Simulation summary

At the PBEsol level, SrRh2Cu3 (space group P6/mmm, hexagonal) shows a calculated band-gap energy of 0.0 eV. According to r2SCAN+D4, (PCl3)(P4O9) (space group Cm, monoclinic) has a calculated band-gap energy of 5.0 eV. According to DD-r2SCANH with spin-orbit coupling, NaScSe2 (space group Fd-3m, cubic) has a calculated band-gap energy of 2.3 eV. At the HSE06 level, Rb2Cu2ZrS4 (space group C2/m, monoclinic) shows a calculated band-gap energy of 0.8 eV. According to r2SCAN+rVV10, BiSeCl (space group Pnma, orthorhombic) has a calculated band-gap energy of 1.9 eV. According to r2SCAN, EuMg2Ge2 (space group P4/mmm, tetragonal) has a calculated band-gap energy of 0.0 eV. At the HSE06 level, ordered CsIn0.5Ga0.5F3 (space group Fm-3m, cubic) shows a calculated band-gap energy of 4.8 eV. At the GW (G0W0 from r2SCAN) level, SrB2O4 (space group Pbcn, orthorhombic) shows a calculated band-gap energy of 8.2 eV. At the HSE06 level, BiCuS2 (space group Cmc21) shows a calculated band-gap energy of 1.3 eV. When BiCuS2 (Pnma) is measured, the band gap is 1.65 eV (approximate value). According to r2SCAN, CoBeSi (space group Cmcm, orthorhombic) has a calculated band-gap energy of 0.0 eV. At the r2SCAN+U level, Na7Mn2Cl8F3 (space group R-3m, rhombohedral) shows a calculated band-gap energy of 3.6 eV. At the PBE level, Lu2Hf2BS3 (space group P63/mmc, hexagonal) shows a calculated band-gap energy of 0.0 eV.